Relaxed structures from a DFT study of a Si vacancy near the interface of HfO2/SiO2 on Si0.75Ge0.25(001) strained to Si

They can include metastable forms and reference structures, such as a clean host or a free molecule. Learned potentials proposed many of the starting structures, and made any amorphous part.

A periodic cell (Ge22H4Hf33O130Si99, charge +1, net moment 1 μB), relaxed in r2SCAN:
288
Lattice="10.8885 0 0 0 10.8885 0 1.0626 -0.3853 38.1647" pbc="T T T"
O 2.84 2.756 0.112
Si 4.049 3.85 0.22
O 8.324 8.119 0.154
Si 9.481 9.262 0.193
Si 1.588 1.741 0.328
Si 2.002 7.038 0.286
Si 4.087 9.371 0.286
Si 7.216 6.965 0.4
Si 7.507 1.792 0.48
Si 9.15 3.567 0.49
Ge 2.831 0.045 1.536
Si 0.25 8.128 1.491
Si 8.517 0.043 1.641
Si 5.683 2.766 1.608
Si 3.068 5.484 1.647
Ge 5.602 8.159 1.647
Ge 0.064 2.749 1.785
Ge 8.307 5.376 1.75
Si 4.295 1.364 2.925
Ge 1.544 4.211 3.015
Si 9.82 6.784 2.956
Si 1.522 9.511 2.954
Ge 7.037 9.589 2.977
Si 6.912 4.079 3.14
Si 4.347 6.775 3.108
Si 9.754 1.3 3.19
Si 2.906 8.178 4.35
Si 5.605 0.032 4.377
Ge 2.937 2.71 4.376
Ge 8.428 8.149 4.375
Si 8.324 2.705 4.461
Si 5.644 5.443 4.536
Si 0.197 5.517 4.468
Si 0.26 10.822 4.464
Si 4.313 9.485 5.694
Si 6.943 1.347 5.781
Si 1.552 1.364 5.778
Si 4.247 4.072 5.811
Si 9.725 4.098 5.782
Si 7.042 6.818 5.813
Si 1.58 6.876 5.776
Si 9.765 9.526 5.798
Ge 8.356 0.003 7.146
Ge 5.466 2.572 7.186
Si 0.218 2.724 7.185
Ge 2.907 5.48 7.168
Si 8.407 5.477 7.206
Si 5.646 8.203 7.178
Ge 0.347 8.314 7.208
Si 9.732 1.374 8.535
Ge 6.939 4.06 8.535
Si 4.316 6.821 8.547
Ge 1.911 9.93 8.468
Si 4.031 1.15 8.605
Si 1.54 4.114 8.558
Si 9.788 6.877 8.578
Si 7.004 9.54 8.566
Si 5.638 0.003 9.925
Si 11.097 0.041 9.888
Si 2.914 2.776 9.914
Si 5.63 5.462 9.947
Si 11.093 5.476 9.94
Ge 2.994 8.245 9.927
Si 8.376 8.195 9.938
Ge 8.344 2.699 9.956
Si 1.522 1.434 11.18
Si 4.304 4.111 11.349
Si 9.686 4.141 11.272
Si 6.991 6.834 11.278
Si 1.554 6.861 11.288
Si 4.388 9.55 11.333
Si 9.722 9.562 11.32
Si 6.961 1.354 11.376
Ge 2.952 0.121 12.517
Ge 11.025 2.697 12.575
Ge 8.325 5.484 12.7
Si 2.973 5.566 12.668
Si 11.092 8.199 12.677
Si 8.326 -0.017 12.763
Si 5.645 2.739 12.769
Ge 5.699 8.176 12.772
Ge 1.553 4.124 13.872
Si 1.639 9.607 13.876
Si 4.273 1.343 14.088
Si 9.733 1.329 14.056
Si 9.735 6.865 14.074
Si 6.972 4.111 14.164
Si 4.226 6.912 14.188
Ge 7.039 9.536 14.347
Si 2.621 2.531 15.226
Si 10.907 5.233 15.245
Si 0.526 0.186 15.292
Si 8.694 2.974 15.333
Si 3.248 8.776 15.357
Si 5.052 10.425 15.403
Si 5.825 5.761 15.459
Si 8.247 7.843 15.633
O 1.528 1.412 15.701
O 9.808 4.109 15.782
O 7.05 6.763 15.868
H 0.778 5.843 16.353
O 3.034 3.327 16.571
O 8.163 2.198 16.663
O 11.181 10.259 16.696
H 5.302 -0.037 16.81
O 2.458 8.656 16.817
O 5.106 5.418 16.875
O 8.887 8.079 17.123
Si 1.26 9.372 17.681
O 6.456 3.548 18.032
Si 2.572 3.388 18.126
Si 7.842 2.718 18.169
O 1.049 3.983 18.229
O 10.018 5.912 18.155
Si 5.303 4.654 18.283
Si 9.773 7.5 18.371
O 11.204 8.256 18.368
O 9.21 3.474 18.645
O 2.666 1.903 18.727
O 3.811 4.223 18.787
Si 10.486 4.495 18.817
O 1.951 10.274 18.826
O 7.433 1.5 19.121
O 5.944 5.573 19.448
Si 2.055 0.763 19.684
O 8.991 7.742 19.793
O 11.441 1.278 20.044
O 6.654 10.069 20.137
Si 7.52 0.543 20.412
O 10.714 4.739 20.383
O 9.117 0.257 20.587
O 2.922 0.573 21.025
Si 6.381 5.186 20.966
Si 10.377 1.03 21.213
O 7.823 4.523 21.227
Si 9.185 7.991 21.392
Hf 5.988 8.799 21.474
O 5.275 4.153 21.588
O 6.379 6.659 21.666
O 10.361 8.949 21.739
O 7.066 1.208 21.803
O 3.242 5.75 21.819
Hf 9.704 4.459 21.997
O 4.138 8.222 22.035
O 10.019 2.414 22.055
O 9.308 6.577 22.237
O 7.847 8.574 22.218
O 2.845 3.133 22.319
Si 3.88 4.358 22.348
O 1.54 7.69 22.306
O 11.031 0.275 22.491
Si 3.004 7.177 22.526
O 5.377 10.276 22.734
Hf 3.141 1.027 22.943
O 11.283 4.808 23.303
Hf 0.685 9.226 23.282
O 2.575 9.95 23.442
Hf 7.57 6.634 23.497
Hf 6.569 0.843 23.694
O 4.892 1.951 23.742
O 1.582 1.805 23.888
O 3.831 4.592 24.005
O 6.461 5.002 23.976
Hf 10.426 1.531 24.115
O 8.851 4.857 24.105
O 8.399 1.975 24.162
O 3.336 7.2 24.202
O 5.869 7.61 24.198
Hf 1.837 3.82 24.33
Hf 4.426 9.188 24.286
O 11.453 7.819 24.816
Hf 10.421 6.024 24.893
O 8.723 7.444 24.948
O 10.628 10.594 24.89
O 6.211 10.138 25.047
Hf 5.029 5.915 25.141
O 3.706 0.325 25.215
Hf 7.493 3.598 25.17
O 10.99 3.064 25.414
O 1.37 5.47 25.625
O 6.571 1.662 25.703
Hf 4.531 2.189 25.879
O 2.706 3.001 26.055
O 5.577 4.002 26.087
Hf 2.146 7.307 26.166
O 3.705 8.762 26.187
O 6.691 6.26 26.48
O 3.749 6.013 26.666
O 8.595 9.756 26.679
O 9.779 5.98 26.767
Hf 6.812 -0.259 26.912
Hf 8.288 7.574 26.942
Hf 10.513 10.41 26.944
O 1.446 0.765 27.009
O 1.27 9.107 27.026
O 7.985 3.743 27.064
Hf 3.011 10.463 27.061
O 9.915 1.442 27.189
Hf 0.927 2.704 27.31
O 4.68 0.879 27.511
O 6.488 8.802 27.715
Hf 6.497 4.902 28.047
O 1.929 6.887 28.228
O 9.962 7.928 28.18
O 7.255 1.117 28.348
O 10.379 3.898 28.361
Hf 8.865 2.48 28.532
O 2.23 3.775 28.477
O 4.893 3.652 28.611
Hf 3.366 5.458 28.647
O 8.012 6.155 28.707
Hf 9.944 5.84 28.905
O 5.211 6.374 29.005
O 2.76 9.701 29.023
O 10.609 10.319 29.03
Hf 0.823 8.497 29.131
Hf 5.586 1.864 29.356
O 0.913 1.851 29.51
Hf 5.757 8.312 29.544
O 7.285 3.451 29.561
O 5.395 10.463 29.815
O 3.719 1.488 30.06
O 11.055 6.923 30.276
O 9.262 1.862 30.432
Hf 2.347 2.952 30.354
O 2.893 5.099 30.538
O 7.372 8.187 30.527
Hf 10.887 0.474 30.739
Hf 3.593 10.342 30.674
O 9.524 4.645 30.899
O 0.913 9.346 31.043
O 4.394 8.45 31.051
O 5.843 2.48 31.398
Hf 7.916 3.222 31.546
O 1.936 0.839 31.765
O 1.046 3.672 31.811
Si 10.566 4.485 32.112
Si 7.698 8.39 32.095
O 3.493 3.365 32.229
O 7.065 4.907 32.236
Hf 11.15 7.85 32.287
O 9.871 0.073 32.436
O 2.38 7.196 32.42
O 9.159 7.831 32.371
O 7.446 9.938 32.469
Hf 2.501 5.167 32.607
Si 4.821 2.582 32.668
O 7.799 1.693 32.8
O 11.22 5.796 32.782
O 6.489 7.573 32.915
O 3.204 9.819 32.864
Si 8.398 0.229 33.075
Si 2.738 0.457 33.149
O 4.249 1.105 33.059
O 4.713 5.924 33.1
Hf 4.044 7.934 33.11
O 9.751 3.566 33.218
Si 6.362 5.921 33.242
O 5.428 3.301 34.007
O 11.195 8.695 34.092
O 1.916 0.761 34.473
O 2.42 5.166 34.578
O 8.256 0.041 34.703
O 7.173 5.821 34.662
Si 9.968 3.414 34.871
O 3.408 7.583 34.981
O 11.494 2.867 35.228
O 8.782 2.487 35.431
O 9.629 4.89 35.428
O 9.252 7.447 35.413
O 3.477 2.522 35.506
Si 5.104 2.775 35.525
Si 10.754 8.112 35.515
Si 1.943 1.946 35.584
Si 8.48 6.037 35.608
Si 2.43 6.42 35.59
Si 7.797 1.217 35.705
O 6.185 1.547 35.678
O 11.817 6.957 35.907
O 5.437 3.768 36.788
O 10.803 9.194 36.77
O 1.84 1.262 37.059
O 2.846 5.838 37.065
O 7.87 5.958 37.12
O 8.117 0.747 37.217
H 5.813 9.552 37.249
H 10.729 3.638 37.352
O 4.04 7.88 37.993

A periodic cell (Ge22H4Hf33O130Si99, charge +1, net moment 1 μB), relaxed in r2SCAN:
288
Lattice="10.8885 0 0 0 10.8885 0 1.0626 -0.3853 38.1647" pbc="T T T"
O 2.834 2.706 0.114
Si 4.036 3.806 0.238
O 8.307 8.087 0.164
Si 9.462 9.23 0.211
Si 1.577 1.699 0.328
Si 1.964 6.965 0.314
Si 4.044 9.322 0.287
Si 7.196 6.935 0.402
Si 7.491 1.754 0.503
Si 9.136 3.524 0.508
Si 0.227 8.087 1.508
Ge 2.807 0.002 1.55
Si 5.659 2.721 1.637
Ge 5.57 8.13 1.641
Si 8.495 0.006 1.673
Ge 8.286 5.341 1.746
Si 3.033 5.407 1.69
Ge 0.056 2.692 1.791
Si 4.267 1.313 2.96
Si 9.797 6.737 2.955
Si 1.497 9.473 2.973
Ge 6.989 9.549 2.984
Si 6.9 4.047 3.146
Ge 1.547 4.081 3.087
Si 4.324 6.745 3.103
Si 9.76 1.253 3.21
Si 5.57 -0.002 4.42
Si 8.329 2.676 4.449
Si 0.183 5.455 4.448
Si 2.884 8.146 4.365
Ge 8.377 8.101 4.351
Ge 2.91 2.557 4.514
Si 5.619 5.419 4.525
Si 0.245 10.773 4.505
Si 4.28 9.44 5.736
Si 6.953 1.337 5.772
Si 4.234 4.057 5.808
Si 9.726 4.059 5.784
Si 1.54 6.819 5.754
Si 7.019 6.787 5.81
Si 9.695 9.468 5.765
Si 1.562 1.114 6.026
Ge 8.354 -0.008 7.138
Si 0.208 2.7 7.202
Ge 5.604 2.704 7.163
Ge 2.895 5.47 7.161
Si 8.426 5.478 7.194
Ge 0.224 8.204 7.157
Si 5.653 8.188 7.19
Ge 1.71 9.883 8.154
Si 9.697 1.392 8.537
Ge 6.993 4.14 8.547
Si 4.298 6.828 8.533
Si 4.303 1.406 8.632
Si 1.541 4.106 8.557
Si 9.753 6.841 8.589
Si 7.007 9.546 8.567
Si 11.102 0.045 9.818
Ge 2.961 8.349 9.795
Si 5.701 0.057 9.935
Si 2.958 2.827 9.919
Si 11.107 5.485 9.939
Si 8.378 8.206 9.937
Ge 8.347 2.737 9.971
Si 5.627 5.499 9.951
Si 1.557 1.422 11.116
Si 1.572 6.921 11.232
Si 9.711 4.153 11.279
Si 6.995 6.856 11.281
Si 4.371 9.599 11.262
Si 9.745 9.581 11.294
Si 7.002 1.381 11.404
Si 4.316 4.157 11.366
Ge 2.963 0.141 12.502
Ge 11.06 2.689 12.541
Si 2.98 5.627 12.65
Ge 8.335 5.502 12.701
Ge 5.678 8.215 12.731
Si 11.107 8.222 12.658
Si 8.367 0.006 12.762
Si 5.66 2.768 12.77
Ge 1.572 4.141 13.835
Si 1.653 9.63 13.866
Si 9.769 1.347 14.052
Si 4.285 1.367 14.073
Si 9.754 6.885 14.062
Si 6.987 4.13 14.169
Si 4.236 6.949 14.178
Ge 7.046 9.555 14.316
Si 2.64 2.563 15.211
Si 10.926 5.244 15.221
Si 0.55 0.214 15.29
Si 8.716 2.989 15.327
Si 3.263 8.808 15.351
Si 5.07 10.456 15.389
Si 5.836 5.788 15.45
Si 8.261 7.865 15.618
O 1.55 1.443 15.694
O 9.829 4.125 15.772
O 7.063 6.788 15.855
H 0.812 5.844 16.326
O 3.048 3.357 16.559
O 8.191 2.205 16.657
O 11.205 10.289 16.695
H 5.329 -0.004 16.792
O 2.475 8.68 16.811
O 5.117 5.449 16.869
O 8.902 8.099 17.11
Si 1.278 9.393 17.677
O 6.476 3.571 17.999
Si 2.588 3.406 18.116
O 10.037 5.933 18.145
Si 7.859 2.736 18.158
O 1.066 4.004 18.225
Si 5.32 4.67 18.269
Si 9.787 7.52 18.36
O 11.216 8.278 18.358
O 9.225 3.495 18.636
O 2.674 1.919 18.715
O 3.832 4.234 18.778
Si 10.501 4.515 18.81
O 1.968 10.288 18.829
O 7.438 1.532 19.124
O 5.962 5.579 19.442
Si 2.069 0.782 19.679
O 9.004 7.757 19.783
O 0.566 1.294 20.043
O 6.662 10.09 20.133
Si 7.527 0.564 20.409
O 10.722 4.756 20.378
O 9.126 0.276 20.578
O 2.938 0.594 21.02
Si 6.388 5.195 20.964
Si 10.388 1.044 21.208
O 7.831 4.533 21.229
Si 9.192 8.001 21.385
Hf 5.995 8.814 21.467
O 5.281 4.163 21.586
O 6.384 6.669 21.662
O 10.367 8.96 21.739
O 7.075 1.221 21.805
O 3.25 5.761 21.817
Hf 9.714 4.471 21.993
O 4.149 8.233 22.039
O 10.028 2.426 22.053
O 9.314 6.588 22.231
O 7.853 8.584 22.209
O 2.851 3.145 22.32
Si 3.887 4.37 22.347
O 1.549 7.701 22.303
O 11.039 0.285 22.487
Si 3.012 7.188 22.526
O 5.388 10.284 22.733
Hf 3.148 1.038 22.941
O 11.291 4.818 23.303
Hf 0.692 9.235 23.28
O 2.583 9.961 23.439
Hf 7.576 6.641 23.492
Hf 6.577 0.852 23.695
O 4.898 1.957 23.745
O 1.589 1.814 23.887
O 3.837 4.603 24.005
O 6.468 5.01 23.977
Hf 10.433 1.54 24.112
O 8.857 4.864 24.101
O 8.406 1.983 24.163
O 3.342 7.209 24.202
O 5.876 7.615 24.202
Hf 1.845 3.828 24.33
Hf 4.434 9.195 24.285
O 11.459 7.826 24.815
Hf 10.426 6.03 24.893
O 8.726 7.447 24.948
O 10.635 10.602 24.888
O 6.219 10.144 25.047
Hf 5.036 5.921 25.144
O 3.713 0.329 25.221
Hf 7.5 3.605 25.172
O 10.995 3.069 25.414
O 1.375 5.476 25.626
O 6.578 1.668 25.704
Hf 4.538 2.191 25.884
O 2.713 3.007 26.055
O 5.583 4.007 26.087
Hf 2.151 7.311 26.167
O 3.712 8.766 26.188
O 6.695 6.262 26.486
O 3.754 6.016 26.668
O 8.603 9.756 26.681
O 9.782 5.982 26.767
Hf 6.819 -0.26 26.914
Hf 8.293 7.573 26.945
Hf 10.521 10.414 26.943
O 1.454 0.768 27.012
O 1.274 9.109 27.029
O 7.989 3.744 27.068
Hf 3.018 10.464 27.066
O 9.921 1.444 27.191
Hf 0.931 2.706 27.309
O 4.687 0.878 27.515
O 6.494 8.803 27.721
Hf 6.501 4.901 28.05
O 1.932 6.887 28.23
O 9.965 7.924 28.188
O 7.26 1.115 28.35
O 10.383 3.898 28.365
Hf 8.869 2.48 28.536
O 2.234 3.771 28.479
O 4.897 3.648 28.61
Hf 3.367 5.457 28.648
O 8.015 6.152 28.711
Hf 9.947 5.839 28.909
O 5.212 6.371 29.008
O 2.765 9.699 29.028
O 10.614 10.318 29.03
Hf 0.824 8.495 29.136
Hf 5.589 1.861 29.359
O 0.913 1.85 29.515
Hf 5.759 8.309 29.549
O 7.287 3.447 29.565
O 5.399 10.459 29.82
O 3.722 1.485 30.061
O 11.058 6.919 30.282
O 9.262 1.856 30.435
Hf 2.349 2.948 30.357
O 2.894 5.095 30.54
O 7.372 8.18 30.534
Hf 10.888 0.469 30.742
Hf 3.599 10.338 30.68
O 9.525 4.637 30.907
O 0.908 9.34 31.048
O 4.399 8.447 31.06
O 5.845 2.473 31.405
Hf 7.918 3.214 31.551
O 1.938 0.83 31.765
O 1.049 3.665 31.818
Si 10.567 4.477 32.121
Si 7.698 8.383 32.102
O 3.497 3.359 32.232
O 7.062 4.899 32.236
Hf 11.149 7.844 32.294
O 9.873 0.067 32.44
O 2.38 7.191 32.43
O 9.158 7.823 32.378
O 7.447 9.93 32.477
Hf 2.503 5.16 32.61
Si 4.822 2.574 32.675
O 7.802 1.686 32.807
O 11.221 5.79 32.787
O 6.489 7.565 32.922
O 3.203 9.811 32.872
Si 8.4 0.221 33.081
O 4.248 1.096 33.061
O 4.711 5.916 33.102
Hf 4.041 7.926 33.123
Si 2.737 0.449 33.151
O 9.753 3.557 33.228
Si 6.36 5.912 33.243
O 5.425 3.289 34.019
O 11.191 8.682 34.105
O 1.91 0.752 34.471
O 2.417 5.15 34.581
O 8.258 0.029 34.71
O 7.172 5.805 34.662
Si 9.967 3.4 34.882
O 3.413 7.558 34.998
O 11.493 2.855 35.238
O 8.783 2.47 35.444
O 9.625 4.875 35.441
O 9.249 7.43 35.422
O 3.474 2.504 35.515
Si 5.101 2.757 35.537
Si 10.751 8.096 35.527
Si 1.939 1.929 35.589
Si 8.474 6.021 35.612
Si 2.429 6.396 35.603
Si 7.798 1.201 35.716
O 6.185 1.53 35.685
O 11.818 6.945 35.917
O 5.429 3.741 36.81
O 10.79 9.171 36.791
O 1.834 1.23 37.056
O 2.824 5.788 37.077
O 7.851 5.939 37.119
O 8.111 0.724 37.229
H 5.741 9.494 37.23
H 10.717 3.575 37.364
O 4.007 7.809 38.034

A periodic cell (Ge22H4Hf33O130Si99, charge +2), relaxed in r2SCAN:
288
Lattice="10.8885 0 0 0 10.8885 0 1.0626 -0.3853 38.1647" pbc="T T T"
O 2.847 2.722 0.136
Si 4.051 3.821 0.225
O 8.327 8.095 0.184
Si 9.481 9.238 0.197
Si 1.591 1.712 0.32
Si 1.982 6.979 0.296
Si 4.067 9.336 0.271
Si 7.215 6.94 0.393
Si 7.513 1.766 0.485
Si 9.158 3.539 0.496
Ge 2.827 0.013 1.538
Si 0.248 8.099 1.5
Si 5.681 2.736 1.621
Ge 5.59 8.141 1.633
Si 8.521 0.02 1.663
Ge 8.306 5.349 1.745
Si 3.053 5.43 1.678
Ge 0.071 2.705 1.789
Si 4.29 1.325 2.938
Si 9.818 6.75 2.947
Si 1.519 9.487 2.962
Ge 7.021 9.556 2.966
Ge 1.562 4.111 3.065
Si 6.916 4.055 3.137
Si 4.343 6.762 3.097
Si 9.776 1.268 3.207
Ge 8.402 8.111 4.349
Si 5.598 0.011 4.396
Si 8.344 2.688 4.445
Si 0.197 5.468 4.447
Si 2.901 8.163 4.363
Ge 2.933 2.587 4.478
Si 5.638 5.432 4.514
Si 0.268 10.782 4.495
Si 4.338 9.442 5.703
Si 6.978 1.332 5.761
Si 4.245 4.076 5.793
Si 9.734 4.071 5.78
Si 1.565 6.829 5.753
Si 7.036 6.794 5.8
Si 9.72 9.482 5.765
Si 1.574 1.181 5.973
Ge 8.367 -0.009 7.138
Ge 5.611 2.695 7.133
Si 0.212 2.707 7.196
Ge 2.909 5.473 7.164
Si 8.424 5.478 7.187
Ge 0.241 8.205 7.153
Si 5.665 8.182 7.182
Ge 1.693 9.85 8.256
Si 9.707 1.389 8.536
Si 1.541 4.114 8.548
Si 4.306 6.831 8.536
Ge 6.997 4.136 8.564
Si 9.756 6.839 8.587
Si 7.023 9.53 8.556
Si 4.37 1.469 8.698
Si 11.081 0.04 9.843
Ge 2.96 8.323 9.827
Si 5.692 0.001 9.935
Si 2.934 2.832 9.932
Si 11.103 5.479 9.938
Si 8.378 8.194 9.943
Ge 8.349 2.717 9.969
Si 5.626 5.496 9.957
Si 1.542 1.416 11.129
Si 1.556 6.907 11.247
Si 9.697 4.158 11.28
Si 6.989 6.856 11.294
Si 4.356 9.58 11.294
Si 9.722 9.574 11.31
Si 6.977 1.384 11.395
Si 4.317 4.164 11.381
Ge 2.949 0.142 12.518
Ge 11.048 2.688 12.547
Ge 8.326 5.494 12.714
Si 2.971 5.623 12.662
Si 11.091 8.216 12.666
Si 8.335 -0.011 12.767
Si 5.646 2.762 12.779
Ge 5.674 8.209 12.756
Ge 1.552 4.146 13.838
Si 1.644 9.617 13.867
Si 9.745 1.343 14.037
Si 4.271 1.363 14.085
Si 9.741 6.884 14.071
Si 6.974 4.123 14.177
Si 4.224 6.945 14.195
Ge 7.027 9.555 14.342
Si 2.619 2.563 15.221
Si 10.913 5.242 15.238
Si 0.531 0.199 15.29
Si 8.702 2.977 15.34
Si 3.248 8.8 15.368
Si 5.049 10.454 15.412
Si 5.82 5.779 15.466
Si 8.25 7.86 15.636
O 1.523 1.438 15.667
O 9.814 4.119 15.762
O 7.05 6.782 15.844
H 0.801 5.842 16.339
O 3.018 3.359 16.561
O 8.18 2.19 16.66
O 11.189 10.276 16.687
H 5.308 0 16.812
O 2.452 8.67 16.813
O 5.099 5.446 16.876
O 8.886 8.095 17.118
Si 1.259 9.388 17.69
O 6.46 3.562 17.974
Si 2.567 3.403 18.128
O 10.023 5.926 18.133
Si 7.841 2.728 18.166
O 1.046 4.001 18.222
Si 5.309 4.661 18.28
Si 9.77 7.51 18.375
O 11.198 8.272 18.359
O 9.207 3.493 18.624
O 2.659 1.911 18.706
O 3.818 4.228 18.776
Si 10.482 4.512 18.819
O 1.955 10.29 18.822
O 7.413 1.526 19.124
O 5.961 5.566 19.442
Si 2.059 0.78 19.688
O 8.986 7.746 19.788
O 0.557 1.292 20.043
O 6.653 10.081 20.13
Si 7.517 0.555 20.412
O 10.707 4.76 20.379
O 9.119 0.278 20.559
O 2.935 0.588 21.018
Si 6.387 5.191 20.971
Si 10.375 1.041 21.209
O 7.828 4.524 21.222
Si 9.185 7.999 21.392
Hf 5.988 8.813 21.478
O 5.276 4.16 21.583
O 6.386 6.668 21.658
O 10.368 8.955 21.72
O 7.073 1.212 21.807
O 3.245 5.756 21.814
O 10.019 2.425 22.048
Hf 9.705 4.467 22.005
O 4.141 8.228 22.026
O 9.306 6.586 22.233
O 7.85 8.588 22.215
O 2.851 3.138 22.317
Si 3.883 4.366 22.348
O 1.543 7.696 22.299
O 11.019 0.279 22.486
Si 3.006 7.183 22.523
O 5.373 10.287 22.735
Hf 3.148 1.034 22.946
O 11.288 4.815 23.301
Hf 0.686 9.23 23.275
O 2.574 9.957 23.434
Hf 7.571 6.645 23.499
Hf 6.572 0.848 23.701
O 4.896 1.958 23.747
O 1.583 1.809 23.881
O 3.832 4.601 24.004
O 6.464 5.011 23.973
Hf 10.427 1.534 24.115
O 8.854 4.861 24.099
O 8.401 1.982 24.162
O 3.338 7.208 24.198
O 5.87 7.618 24.195
Hf 1.841 3.824 24.329
Hf 4.424 9.195 24.288
O 11.456 7.822 24.811
Hf 10.423 6.027 24.894
O 8.726 7.447 24.949
O 10.633 10.597 24.888
O 6.213 10.141 25.048
Hf 5.031 5.92 25.141
O 3.707 0.327 25.214
Hf 7.494 3.603 25.171
O 10.992 3.068 25.412
O 1.372 5.472 25.625
O 6.575 1.665 25.706
Hf 4.535 2.192 25.885
O 2.708 3.003 26.053
O 5.579 4.006 26.083
Hf 2.147 7.309 26.165
O 3.707 8.764 26.187
O 6.693 6.259 26.48
O 3.75 6.015 26.666
O 8.599 9.755 26.68
O 9.78 5.979 26.768
Hf 6.814 -0.264 26.915
Hf 8.29 7.573 26.945
Hf 10.516 10.411 26.942
O 1.449 0.766 27.012
O 1.27 9.106 27.027
O 7.986 3.741 27.066
Hf 3.013 10.463 27.064
O 9.918 1.443 27.187
Hf 0.928 2.705 27.307
O 4.682 0.875 27.513
O 6.495 8.796 27.719
Hf 6.497 4.9 28.047
O 1.926 6.883 28.228
O 9.962 7.922 28.186
O 7.258 1.112 28.349
O 10.379 3.895 28.365
Hf 8.865 2.477 28.532
O 2.232 3.769 28.479
O 4.895 3.642 28.605
Hf 3.363 5.456 28.644
O 8.012 6.15 28.71
Hf 9.944 5.837 28.906
O 5.21 6.368 29.007
O 2.761 9.695 29.023
O 10.611 10.316 29.03
Hf 0.822 8.494 29.131
Hf 5.588 1.859 29.355
O 0.913 1.848 29.517
Hf 5.762 8.304 29.547
O 7.284 3.445 29.564
O 5.395 10.45 29.814
O 3.723 1.48 30.065
O 11.054 6.919 30.283
O 9.259 1.853 30.435
Hf 2.351 2.945 30.354
O 2.895 5.094 30.54
O 7.375 8.18 30.535
Hf 10.887 0.468 30.738
Hf 3.595 10.332 30.674
O 9.524 4.633 30.91
O 0.914 9.339 31.046
O 4.399 8.441 31.06
O 5.849 2.466 31.404
Hf 7.918 3.211 31.545
O 1.94 0.829 31.769
O 1.052 3.665 31.817
Si 10.571 4.476 32.119
Si 7.7 8.385 32.102
O 3.5 3.359 32.233
O 7.067 4.896 32.241
Hf 11.15 7.841 32.282
O 9.876 0.066 32.441
O 2.382 7.19 32.431
O 9.16 7.828 32.387
O 7.447 9.933 32.479
Hf 2.505 5.16 32.602
Si 4.825 2.573 32.671
O 7.807 1.691 32.818
O 11.222 5.789 32.787
O 6.492 7.566 32.923
O 3.209 9.811 32.874
Si 8.403 0.223 33.078
Si 2.742 0.448 33.15
O 4.251 1.101 33.076
O 4.715 5.915 33.106
Hf 4.047 7.926 33.112
O 9.763 3.555 33.233
Si 6.364 5.913 33.241
O 5.432 3.29 34.016
O 11.205 8.679 34.101
O 1.919 0.753 34.476
O 2.417 5.148 34.581
O 8.266 0.03 34.712
O 7.177 5.809 34.664
Si 9.976 3.402 34.879
O 3.419 7.562 34.999
O 11.499 2.858 35.251
O 9.635 4.876 35.447
O 9.259 7.433 35.433
O 3.484 2.507 35.531
O 8.795 2.475 35.457
Si 5.11 2.761 35.528
Si 10.764 8.095 35.518
Si 1.948 1.934 35.584
Si 8.484 6.022 35.603
Si 2.436 6.399 35.591
Si 7.807 1.205 35.709
O 6.195 1.538 35.697
O 11.829 6.949 35.934
O 5.438 3.75 36.805
O 10.802 9.178 36.784
O 1.843 1.239 37.061
O 2.84 5.794 37.072
O 7.866 5.943 37.12
O 8.122 0.724 37.228
H 5.77 9.508 37.22
H 10.755 3.608 37.366
O 4.027 7.825 38.032
